First-principles data

[HSE06] 4H-SiC (P63mc), interstitial W, 4H polytype, neutral (remark: from a small supercell, whose images affect the defect strongly): tungsten–silicon separation for the 4th to 6th closest neighbouring silicon atoms = 2.45 angstrom, bond-stretching force constant k between W and its 4th through 6th closest Si atoms = 5.1 eV/Å²